First-principles data

| compound | space group | system | functional | result |
|---|---|---|---|---|
| Sc2SbS | Pnma | (111) surface | r²SCAN+rVV10 | vacuum work function 2.98 eV |
| ZrY4N5 | I4/m | - | linear response in r²SCAN | λep (r2SCAN) 0.35 |